Relaxed structures from a DFT study of Al on Cd's site at the Cd core of the 30° Shockley partial in CdTe (F-43m)

They can include metastable forms and reference structures, such as a clean host or a free molecule. Learned potentials proposed many of the starting structures, and made any amorphous part.

The defect in the perfect supercell (AlCd287Te288, charge -1), relaxed in r2SCAN:
576
Lattice="24.0947 -22.7167 0 24.0947 22.7167 0 0 0 18.5481" pbc="T T T"
Te 24.093 -19.875 0
Cd 26.771 -18.928 -0.001
Te 18.739 -16.093 0
Te 26.773 -16.088 0
Cd 21.416 -15.143 0
Cd 29.449 -15.143 0
Te 13.386 -12.305 0.001
Te 21.417 -12.304 0
Te 29.456 -12.301 -0.001
Cd 16.062 -11.357 0.001
Cd 24.093 -11.356 0
Cd 32.129 -11.359 0.004
Te 16.062 -8.517 0.001
Te 24.098 -8.516 0.001
Cd 10.707 -7.573 0.001
Cd 18.74 -7.571 0.001
Cd 26.775 -7.571 0.002
Cd 34.834 -7.55 0.022
Te 10.707 -4.733 0.001
Te 18.738 -4.731 0.001
Te 26.768 -4.732 0.002
Te 42.835 -4.724 0.015
Cd 5.355 -3.786 0.001
Cd 13.384 -3.787 0.001
Cd 21.414 -3.782 0.002
Cd 29.439 -3.78 0.006
Cd 37.47 -3.823 0.022
Te 5.352 -0.947 0
Te 13.384 -0.946 0.001
Te 21.415 -0.942 0.002
Te 29.445 -0.944 0.003
Te 45.508 -0.943 0.001
Cd 0 0.004 -0.001
Cd 8.03 0 0
Cd 16.062 -0.001 0.001
Cd 24.092 0.001 0.003
Cd 32.118 0.007 0.006
Cd 40.16 -0.002 0.004
Te 8.029 2.841 0
Te 16.063 2.841 0.002
Te 24.094 2.841 0.003
Te 32.126 2.843 0.002
Te 40.157 2.832 -0.001
Cd 10.705 3.784 0
Cd 18.739 3.787 0.004
Cd 26.771 3.786 0.003
Cd 34.805 3.782 0.002
Cd 42.834 3.786 0
Te 10.704 6.629 0.001
Te 18.74 6.632 0.005
Te 26.773 6.626 0.003
Te 34.805 6.62 0.001
Cd 13.383 7.554 0.003
Cd 21.424 7.563 0.002
Cd 29.451 7.573 0.002
Cd 37.48 7.573 0.001
Te 13.378 10.408 0.015
Te 21.425 10.407 0.006
Te 29.449 10.412 0.002
Cd 24.105 11.356 0.002
Cd 32.128 11.357 0.002
Te 24.089 14.196 0.005
Te 32.123 14.196 0.001
Cd 26.771 15.145 0.003
Te 26.77 17.983 0.001
Cd 21.433 18.94 0.003
Cd 22.759 -18.924 2.319
Te 22.757 -16.086 2.319
Te 30.782 -16.094 2.32
Cd 17.401 -15.143 2.318
Cd 25.434 -15.141 2.318
Te 17.402 -12.304 2.319
Te 25.436 -12.301 2.318
Te 33.456 -12.313 2.324
Cd 12.047 -11.358 2.319
Cd 20.078 -11.356 2.318
Cd 28.111 -11.356 2.318
Te 12.045 -8.519 2.32
Te 20.081 -8.516 2.319
Te 28.131 -8.516 2.312
Te 36.14 -8.534 2.328
Cd 14.723 -7.572 2.32
Cd 22.757 -7.569 2.32
Cd 30.81 -7.574 2.306
Cd 38.788 -7.551 2.314
Te 6.691 -4.735 2.319
Te 14.723 -4.732 2.32
Te 22.753 -4.729 2.321
Te 30.788 -4.736 2.317
Te 38.832 -4.726 2.327
Cd 9.369 -3.787 2.319
Cd 17.4 -3.785 2.32
Cd 25.429 -3.784 2.322
Cd 33.455 -3.779 2.332
Cd 41.509 -3.764 2.341
Te 1.334 -0.948 2.318
Te 9.368 -0.947 2.318
Te 17.401 -0.945 2.32
Te 25.431 -0.945 2.322
Te 33.469 -0.946 2.317
Te 41.5 -0.936 2.324
Cd 4.013 -0.002 2.319
Cd 12.046 0 2.319
Cd 20.077 0.003 2.322
Cd 28.107 0.002 2.324
Cd 36.152 -0.021 2.306
Cd 44.182 0.011 2.323
Te 4.011 2.838 2.318
Te 12.046 2.842 2.318
Te 20.077 2.845 2.322
Te 28.11 2.841 2.322
Te 36.148 2.82 2.312
Te 44.175 2.846 2.32
Cd 6.689 3.781 2.32
Cd 14.724 3.784 2.32
Cd 22.756 3.785 2.322
Cd 30.786 3.788 2.322
Cd 38.819 3.786 2.318
Te 14.725 6.629 2.321
Te 22.757 6.626 2.324
Te 30.788 6.627 2.321
Te 38.82 6.623 2.318
Cd 9.363 7.561 2.323
Cd 17.393 7.598 2.309
Cd 25.436 7.571 2.322
Cd 33.467 7.57 2.32
Te 25.434 10.411 2.323
Te 33.465 10.409 2.32
Te 17.383 10.451 2.296
Cd 12.031 11.339 2.341
Cd 20.078 11.359 2.314
Cd 28.113 11.358 2.321
Te 20.035 14.202 2.296
Te 28.105 14.197 2.322
Cd 22.729 15.143 2.309
Cd 30.786 15.142 2.321
Te 22.752 17.982 2.321
Cd 25.434 18.93 2.319
Te 24.094 -19.874 4.638
Cd 26.771 -18.93 4.638
Te 18.741 -16.086 4.638
Te 26.768 -16.09 4.638
Cd 21.418 -15.139 4.637
Cd 29.444 -15.147 4.639
Te 13.387 -12.305 4.637
Te 21.419 -12.3 4.637
Te 29.444 -12.307 4.638
Cd 16.064 -11.356 4.637
Cd 24.095 -11.354 4.636
Cd 32.117 -11.362 4.643
Te 16.064 -8.517 4.638
Te 24.103 -8.515 4.636
Te 32.128 -8.522 4.638
Cd 10.705 -7.574 4.639
Cd 18.742 -7.57 4.639
Cd 26.782 -7.572 4.631
Te 10.706 -4.734 4.638
Te 18.739 -4.73 4.639
Te 26.774 -4.733 4.637
Te 34.806 -4.734 4.639
Te 42.842 -4.729 4.645
Cd 5.353 -3.789 4.637
Cd 13.384 -3.787 4.638
Cd 21.415 -3.781 4.64
Cd 29.448 -3.787 4.639
Te 5.351 -0.949 4.637
Te 13.384 -0.946 4.637
Te 21.415 -0.94 4.641
Te 29.453 -0.949 4.638
Te 37.485 -0.947 4.637
Te 45.515 -0.942 4.64
Cd 0.005 0.005 4.638
Cd 8.029 -0.005 4.637
Cd 16.061 0 4.638
Cd 24.093 0.002 4.641
Cd 32.128 0.001 4.639
Cd 40.159 0.012 4.643
Te 8.028 2.836 4.638
Te 16.062 2.842 4.638
Te 24.094 2.842 4.642
Te 32.13 2.838 4.637
Te 40.159 2.846 4.638
Cd 10.705 3.777 4.638
Cd 18.735 3.801 4.635
Cd 26.772 3.787 4.641
Cd 34.81 3.777 4.631
Cd 42.837 3.794 4.638
Te 10.704 6.62 4.64
Te 18.729 6.646 4.63
Te 26.772 6.626 4.642
Te 34.808 6.617 4.636
Cd 13.38 7.559 4.641
Cd 21.413 7.576 4.637
Cd 29.45 7.572 4.64
Cd 37.482 7.573 4.636
Te 13.384 10.403 4.645
Te 21.407 10.419 4.635
Te 29.448 10.412 4.641
Cd 16.054 11.36 4.639
Cd 24.09 11.361 4.636
Cd 32.128 11.355 4.64
Te 16.055 14.203 4.611
Te 24.072 14.201 4.629
Te 32.121 14.195 4.64
Cd 26.757 15.142 4.635
Cd 18.736 15.152 4.639
Te 26.768 17.982 4.637
Cd 21.427 18.94 4.641
Cd 34.797 -7.57 4.652
Cd 37.477 -3.78 4.652
Cd 22.758 -18.925 6.956
Te 22.755 -16.087 6.956
Te 30.783 -16.095 6.957
Cd 17.403 -15.138 6.956
Cd 25.431 -15.142 6.956
Te 17.404 -12.3 6.956
Te 25.43 -12.303 6.957
Te 33.459 -12.311 6.957
Cd 12.048 -11.359 6.956
Cd 20.081 -11.353 6.956
Cd 28.105 -11.359 6.957
Te 12.046 -8.52 6.956
Te 20.085 -8.514 6.957
Te 28.112 -8.519 6.957
Te 36.149 -8.525 6.957
Cd 14.724 -7.571 6.956
Cd 22.764 -7.57 6.957
Cd 30.785 -7.573 6.957
Cd 38.824 -7.576 6.958
Te 6.688 -4.736 6.956
Te 14.723 -4.731 6.956
Te 22.757 -4.73 6.957
Te 30.789 -4.734 6.958
Te 38.827 -4.738 6.957
Cd 9.367 -3.79 6.956
Cd 17.4 -3.784 6.956
Cd 25.434 -3.786 6.957
Cd 33.462 -3.783 6.958
Cd 41.5 -3.773 6.957
Te 1.339 -0.946 6.956
Te 9.366 -0.95 6.956
Te 17.4 -0.943 6.957
Te 25.436 -0.947 6.957
Te 33.468 -0.947 6.958
Te 41.5 -0.94 6.957
Cd 4.017 -0.001 6.956
Cd 12.044 -0.005 6.956
Cd 20.074 0.013 6.957
Cd 28.113 -0.002 6.957
Cd 36.143 0.003 6.957
Cd 44.178 0.01 6.957
Te 4.013 2.839 6.956
Te 12.044 2.836 6.957
Te 28.114 2.838 6.957
Te 36.146 2.839 6.957
Te 44.174 2.846 6.956
Te 20.071 2.855 6.957
Cd 6.69 3.782 6.956
Cd 14.721 3.779 6.957
Cd 22.752 3.791 6.957
Cd 30.791 3.785 6.957
Cd 38.82 3.794 6.957
Te 14.723 6.622 6.957
Te 22.749 6.633 6.957
Te 30.791 6.624 6.957
Te 38.821 6.63 6.957
Cd 9.363 7.564 6.957
Cd 17.397 7.576 6.957
Cd 25.43 7.575 6.957
Cd 33.471 7.564 6.957
Te 17.394 10.421 6.957
Te 25.425 10.416 6.957
Te 33.467 10.405 6.957
Cd 12.036 11.35 6.958
Cd 20.075 11.36 6.957
Cd 28.106 11.359 6.956
Te 20.067 14.201 6.957
Te 28.093 14.199 6.957
Cd 22.751 15.146 6.957
Cd 30.776 15.14 6.956
Te 22.758 17.985 6.957
Cd 25.437 18.933 6.956
Te 24.094 -19.874 9.275
Cd 26.772 -18.93 9.275
Te 18.741 -16.086 9.275
Te 26.768 -16.09 9.275
Cd 21.418 -15.139 9.275
Cd 29.445 -15.147 9.274
Te 13.387 -12.305 9.276
Te 21.419 -12.3 9.276
Te 29.444 -12.307 9.275
Cd 16.064 -11.356 9.275
Cd 24.095 -11.354 9.277
Cd 32.117 -11.362 9.271
Te 16.064 -8.517 9.275
Te 24.103 -8.515 9.278
Te 32.128 -8.522 9.278
Cd 10.705 -7.574 9.274
Cd 18.742 -7.57 9.274
Cd 26.782 -7.573 9.283
Cd 34.797 -7.57 9.263
Te 10.706 -4.734 9.275
Te 18.739 -4.73 9.275
Te 26.774 -4.733 9.277
Te 34.806 -4.734 9.277
Te 42.842 -4.729 9.27
Cd 5.353 -3.789 9.275
Cd 13.383 -3.787 9.275
Cd 21.415 -3.781 9.273
Cd 29.448 -3.787 9.276
Cd 37.477 -3.78 9.263
Te 5.351 -0.949 9.276
Te 13.384 -0.946 9.276
Te 21.415 -0.94 9.273
Te 29.453 -0.949 9.277
Te 37.485 -0.947 9.277
Te 45.515 -0.942 9.274
Cd 0.005 0.005 9.275
Cd 8.029 -0.005 9.275
Cd 16.061 0 9.275
Cd 24.093 0.002 9.273
Cd 32.128 0.002 9.276
Cd 40.159 0.011 9.27
Te 8.028 2.836 9.275
Te 16.062 2.842 9.276
Te 24.094 2.842 9.272
Te 32.13 2.838 9.277
Te 40.159 2.846 9.275
Cd 10.705 3.777 9.275
Cd 18.735 3.801 9.279
Cd 26.772 3.787 9.272
Cd 34.81 3.777 9.282
Cd 42.837 3.794 9.275
Te 10.704 6.62 9.274
Te 18.729 6.646 9.285
Te 26.772 6.626 9.272
Te 34.808 6.617 9.278
Cd 13.38 7.559 9.273
Cd 21.413 7.575 9.277
Cd 29.45 7.572 9.273
Cd 37.482 7.573 9.277
Te 13.385 10.403 9.27
Te 21.407 10.419 9.279
Te 29.448 10.412 9.272
Cd 16.055 11.36 9.276
Cd 24.09 11.361 9.277
Cd 32.127 11.355 9.273
Te 16.055 14.203 9.305
Te 24.072 14.2 9.285
Te 32.121 14.195 9.272
Cd 26.756 15.142 9.278
Cd 18.735 15.151 9.276
Te 26.768 17.982 9.276
Cd 21.427 18.94 9.272
Cd 22.759 -18.924 11.593
Te 22.757 -16.086 11.594
Te 30.782 -16.094 11.594
Cd 17.401 -15.143 11.595
Cd 25.434 -15.141 11.595
Te 17.402 -12.304 11.594
Te 25.436 -12.301 11.596
Te 33.456 -12.313 11.59
Cd 12.047 -11.358 11.593
Cd 20.078 -11.356 11.594
Cd 28.112 -11.356 11.596
Te 12.045 -8.519 11.593
Te 20.08 -8.516 11.594
Te 28.131 -8.516 11.602
Te 36.14 -8.535 11.587
Cd 14.723 -7.572 11.593
Cd 22.757 -7.569 11.594
Cd 30.811 -7.574 11.609
Cd 38.788 -7.55 11.603
Te 6.691 -4.735 11.594
Te 14.723 -4.732 11.593
Te 22.753 -4.729 11.593
Te 30.788 -4.736 11.598
Te 38.833 -4.726 11.587
Cd 9.369 -3.787 11.594
Cd 17.4 -3.785 11.593
Cd 25.429 -3.784 11.592
Cd 33.455 -3.779 11.584
Cd 41.511 -3.764 11.574
Te 1.334 -0.948 11.595
Te 9.368 -0.947 11.594
Te 17.401 -0.945 11.594
Te 25.431 -0.945 11.592
Te 33.469 -0.946 11.598
Te 41.501 -0.935 11.59
Cd 4.013 -0.002 11.594
Cd 12.045 0 11.594
Cd 20.077 0.003 11.592
Cd 28.107 0.002 11.591
Cd 36.153 -0.021 11.609
Cd 44.182 0.011 11.59
Te 4.011 2.838 11.594
Te 12.046 2.842 11.595
Te 20.077 2.845 11.591
Te 28.11 2.841 11.592
Te 36.148 2.82 11.602
Te 44.175 2.846 11.594
Cd 6.689 3.781 11.593
Cd 14.724 3.784 11.594
Cd 22.756 3.785 11.592
Cd 30.786 3.788 11.592
Cd 38.819 3.786 11.596
Te 14.725 6.629 11.593
Te 22.757 6.626 11.59
Te 30.788 6.626 11.592
Te 38.82 6.623 11.595
Cd 9.363 7.56 11.59
Cd 17.393 7.599 11.605
Cd 25.436 7.571 11.592
Cd 33.467 7.57 11.593
Te 25.434 10.411 11.59
Te 33.465 10.409 11.592
Te 17.383 10.452 11.619
Cd 12.031 11.337 11.575
Cd 20.078 11.359 11.6
Cd 28.113 11.358 11.592
Te 20.035 14.202 11.619
Te 28.105 14.197 11.591
Cd 22.728 15.143 11.604
Cd 30.786 15.142 11.592
Te 22.752 17.982 11.593
Cd 25.434 18.93 11.594
Te 24.093 -19.875 13.913
Cd 26.771 -18.928 13.913
Te 18.739 -16.093 13.913
Te 26.773 -16.088 13.913
Cd 21.416 -15.143 13.913
Cd 29.449 -15.143 13.914
Te 13.386 -12.305 13.912
Te 21.417 -12.304 13.913
Te 29.456 -12.301 13.915
Cd 16.062 -11.357 13.912
Cd 24.093 -11.356 13.913
Cd 32.129 -11.359 13.91
Te 16.062 -8.517 13.912
Te 24.098 -8.516 13.913
Te 32.171 -8.516 13.933
Cd 10.707 -7.573 13.911
Cd 18.74 -7.571 13.912
Cd 26.775 -7.571 13.912
Cd 34.834 -7.548 13.891
Te 10.707 -4.733 13.912
Te 18.738 -4.731 13.912
Te 26.768 -4.732 13.912
Te 34.792 -4.725 13.921
Te 42.836 -4.724 13.9
Cd 5.355 -3.786 13.912
Cd 13.384 -3.787 13.912
Cd 21.414 -3.782 13.912
Cd 29.439 -3.78 13.909
Cd 37.468 -3.823 13.891
Te 37.493 -0.99 13.933
Te 5.352 -0.947 13.912
Te 13.384 -0.946 13.912
Te 21.415 -0.942 13.912
Te 29.445 -0.944 13.912
Te 45.508 -0.944 13.913
Cd 0 0.004 13.913
Cd 8.03 0 13.912
Cd 16.062 -0.001 13.912
Cd 24.092 0.001 13.911
Cd 32.118 0.006 13.909
Cd 40.16 -0.002 13.91
Te 8.029 2.841 13.913
Te 16.063 2.841 13.912
Te 24.094 2.841 13.911
Te 32.126 2.842 13.912
Te 40.157 2.831 13.915
Cd 10.705 3.784 13.913
Cd 18.739 3.787 13.91
Cd 26.771 3.786 13.911
Cd 34.805 3.782 13.912
Cd 42.834 3.786 13.913
Te 10.705 6.629 13.913
Te 18.74 6.632 13.909
Te 26.773 6.626 13.911
Te 34.805 6.621 13.912
Cd 13.383 7.554 13.911
Cd 21.423 7.564 13.911
Cd 29.451 7.573 13.911
Cd 37.48 7.573 13.912
Te 13.378 10.408 13.9
Te 21.424 10.407 13.908
Te 29.449 10.412 13.911
Cd 16.041 11.35 13.949
Cd 24.105 11.355 13.911
Cd 32.128 11.357 13.911
Te 24.089 14.196 13.909
Te 32.123 14.196 13.911
Cd 26.771 15.145 13.91
Cd 18.741 15.168 13.949
Te 26.77 17.983 13.912
Cd 21.433 18.94 13.911
Te 15.979 14.257 14.053
Cd 22.747 -18.936 16.23
Te 22.752 -16.096 16.23
Te 30.8 -16.076 16.231
Cd 17.401 -15.143 16.23
Cd 25.428 -15.146 16.23
Te 17.401 -12.304 16.23
Te 25.434 -12.305 16.231
Te 33.496 -12.269 16.232
Cd 12.047 -11.358 16.23
Cd 20.078 -11.356 16.23
Cd 28.108 -11.358 16.231
Te 12.046 -8.519 16.23
Te 20.08 -8.517 16.231
Te 28.12 -8.518 16.231
Te 36.306 -8.462 16.231
Cd 14.723 -7.572 16.23
Cd 22.756 -7.569 16.231
Cd 30.79 -7.567 16.232
Al 38.819 -7.572 16.233
Te 38.82 -4.907 16.231
Te 6.691 -4.734 16.23
Te 14.723 -4.732 16.23
Te 22.753 -4.73 16.231
Te 30.777 -4.73 16.232
Cd 9.369 -3.787 16.23
Cd 17.4 -3.785 16.231
Cd 25.428 -3.784 16.231
Cd 33.438 -3.768 16.233
Cd 41.521 -3.821 16.231
Te 41.473 -0.988 16.231
Te 1.339 -0.943 16.231
Te 9.368 -0.947 16.23
Te 17.401 -0.944 16.231
Te 25.43 -0.945 16.231
Te 33.459 -0.938 16.232
Cd 4.018 0.006 16.23
Cd 12.046 -0.002 16.23
Cd 20.077 0.004 16.231
Cd 28.105 0.003 16.231
Cd 36.138 -0.005 16.231
Cd 44.155 -0.017 16.231
Te 4.019 2.846 16.23
Te 12.045 2.84 16.231
Te 20.076 2.846 16.231
Te 28.109 2.841 16.231
Te 36.145 2.829 16.231
Te 44.164 2.823 16.231
Cd 6.696 3.797 16.23
Cd 14.723 3.78 16.231
Cd 22.756 3.783 16.231
Cd 30.785 3.789 16.231
Cd 38.819 3.786 16.231
Te 14.724 6.626 16.231
Te 22.759 6.624 16.231
Te 30.788 6.627 16.231
Te 38.819 6.623 16.231
Cd 9.381 7.595 16.231
Cd 17.404 7.556 16.231
Cd 25.438 7.57 16.231
Cd 33.467 7.57 16.231
Te 17.417 10.41 16.231
Te 25.436 10.41 16.231
Te 33.465 10.409 16.23
Cd 12.089 11.346 16.232
Cd 20.105 11.34 16.231
Cd 28.115 11.358 16.23
Te 20.086 14.185 16.231
Te 28.105 14.198 16.231
Cd 22.773 15.148 16.23
Cd 30.785 15.143 16.23
Te 22.756 17.985 16.231
Cd 25.439 18.935 16.23
Te 15.98 14.256 18.411
Te 32.17 -8.516 18.53
Te 34.794 -4.726 18.544
Te 37.493 -0.989 18.53
Cd 16.041 11.348 18.513
Cd 18.743 15.169 18.512
